AlN (F-43m), coherent twin boundary on (111), rotation twin by r²SCAN (remark: not checked against measurements) => fault energy per unit area -83.7 mJ/m², unrelaxed fault energy -80.2 mJ/m²
GaAs (F-43m), intrinsic stacking fault on (111), compressed by 3% perpendicular to the plane, with the work term for that constant stress included by r²SCAN (remark: not checked against measurements) => fault energy per unit area 73.5 mJ/m²
BeO (P63mc), I2 stacking fault on (0001) by HSE06 on r2SCAN geometries (remark: the same calculation in r2SCAN missed its lab check) => fault energy per unit area 87.6 mJ/m²
GaN (P6<sub>3</sub>mc), I2 stacking fault on (0001), compressed by 3% perpendicular to the plane, with the work term for that constant stress included by HSE06 on r2SCAN geometries (remark: not checked against measurements) => fault energy per unit area 92.5 mJ/m²
InAs (P6<sub>3</sub>mc), inversion domain boundary of the type IDB* on (11-20) by LDA on r2SCAN geometries (remark: not checked against measurements) => fault energy per unit area 187 mJ/m²
intrinsic stacking fault on (111) in a random diamond-cubic Si0.333Ge0.667 alloy, without solute segregation by PBEsol on r2SCAN geometries (remark: the same calculation in r2SCAN missed its lab check) => stacking-fault energy γ<sub>SF</sub> 53.0 mJ/m²
SiC (F-43m), coherent twin boundary on (111), rotational twin, 2% biaxial compressive strain in-plane by r²SCAN (remark: not checked against measurements) => fault energy per unit area -13.7 mJ/m²
TiN (Fm-3m), coherent twin boundary through the cations on (111) by PBEsol on r2SCAN geometries (remark: not checked against measurements) => fault energy per unit area 396 mJ/m²